Simulation summary

Formula, Case, Method, Remark, "TS energy shift, covered minus clean surface, gas-referenced [eV]"
reaction H2* → 2 H* on Ru(0001) precovered with 1.3 cymene per nm², "1.59 nm² cell, cymene: p-cymene", optB88-vdW//rev-vdW-DF2, the same calculation in rev-vdW-DF2 missed its lab check on clean surfaces' barriers; the clean surface's cell may differ in width; the top lies below the separated reactants or products, 0.02
the reaction MoCp(CO)2(NO)* → MoCp(CO)(NO)* + CO* on Mo(110) precovered with 1.7 (Cp) per nm², 1.75 nm² cell, RPBE//rev-vdW-DF2, the clean surface's value is doubtful, -0.02
Langmuir–Hinshelwood step RhCl(CO)2* + O* → RhCl(CO)* + CO2* on the (111) surface of Rh precovered with 6.0 O per nm², 1.01 nm² surface supercell, rev-vdW-DF2, "this method missed its lab check on clean surfaces' barriers; the layer rearranges into a higher form than its reference, and a lower one may exist; the barrier may be too low, as DFT didn't follow the whole path; the clean surface's value is doubtful", 1.26
Langmuir–Hinshelwood step Ir(CH2CHCH2)(CO)3* + H* → Ir(CO)3* + CH3CHCH2* on the (211) surface of Ir precovered with 5.5 H per nm², 1.82 nm² surface supercell, optB88-vdW//rev-vdW-DF2, "the same calculation in rev-vdW-DF2 missed its lab check on clean surfaces' barriers; only an estimate, as no saddle converged; the clean surface's value is doubtful", 1.24